With LDA, we obtain for GaB3N2As2 (Pmm2) a calculated smallest direct gap of 1.181 eV.

Calculations on γ-titanium aluminide with PBE yield an elastic Debye temperature of 557.7 K.

With r2SCAN, we obtain for ThCd2 (P6/mmm) a lowest optical phonon at the zone centre (negative if imaginary) of 66.55 cm⁻¹.

Calculations on vanadium diselenide (P-3m1) (+2.25% isotropic strain within the (0001) plane) with HSEsol yield a calculated band gap of 0.00 eV.

With GFN1-xTB (tight binding), we obtain for AlB3N4 (Pm) (+2% uniaxial strain along [100]) an energy relative to the unstrained cell of 3.554 meV/atom and a uniaxial stress, positive in tension of 7.144 GPa.

With MACE-MPA-0 (machine-learned potential), we obtain for SnSrNb2O6 (P4/mmm) a shear modulus (Hill average) of 50.87 GPa, a Young's modulus (Hill average) of 139.8 GPa, an elastic constant C11 of 326.7 GPa, an elastic constant C12 of 117.6 GPa, an elastic constant C13 of 119.2 GPa and an elastic constant C33 of 293.6 GPa.

With LDA, we obtain for Sn2Ge5Si (R3m) (-2% biaxial strain in the (0001) plane) a density of states within about 0.2 eV of the Fermi level of 0.170 states/eV per atom.

With GFN1-xTB (tight binding), we obtain for Ga2Al2As3Bi (Pm) (+1.5% biaxial strain in the (001) plane) a volume of 26.9 Å³/atom.

With PBE, we obtain for RuNiAg2 (R3m) (lattice fixed to that of RuNiCu2) a density of states within about 0.2 eV of the Fermi level of 0.819 states/eV per atom, a mean Fermi velocity of 3.850 10⁵ m/s, a Drude plasma energy (mean over directions) of 5.877 eV, a Drude plasma energy (in the basal plane) of 6.365 eV, a Drude plasma energy (along c) of 4.755 eV and a resistivity times mean free path, ρλ (mean over directions) of 7.582 10⁻¹⁶ Ω m².

Calculations on fluorite hafnium dihydride with PBE yield a density of 11.36 g/cm³, a mean distance to the nearest neighbour of 2.047 Å, a lattice constant a of 4.726 Å and a mean distance from the Hf site to its 8 nearest neighbours of 2.047 Å. In experiments on HfH2 (tetragonal, I4/mmm), the density is 11.37 g/cm³ (298 K).

With SevenNet-l3i5 (machine-learned potential), we obtain for monoclinic potassium hexabromostannate (-0.5% isotropic strain within the (001) plane) (remark: doubtful: it relaxed to a cell whose proportions differ from the given one's by over 8%) a volume of 36.7 Å³/atom.

Calculations on Ni3Al4 (C2/m) (uniaxial ε_[010] = +2%, ε⊥ = 0) with PBE yield a calculated band gap of 0.00 eV.